Simulation summary

O3-NaVO₂ by r2SCAN+U → volume 10 A^3/atom